Q: What does rev-vdW-DF2 give for the reaction CHCHCH(O)CHCCC* + O* → CCHCH(O)CHCCC* + OH* on Ru(10-11) (remark: this method missed its lab check; a much lower path may exist)?
A: The transition-state energy relative to the separately adsorbed reactants is 1.67 eV.

Task: estimate the rev-vdW-DF2 result for the surface step Mo(CH2CHCHCH2)2* + O* → Mo(CH2CHCHCH2)* + CH2CHCH(CH2)O* on the (110) face of molybdenum (remark: this method missed its lab check; a lower path, on which other bonds change too, may exist; the barrier may be too low, as DFT didn't follow the whole path; the barrier may be far too high, as the path may not begin at the reactant's lowest pose).
Answer: transition-state energy relative to the separately adsorbed reactants 2.93 eV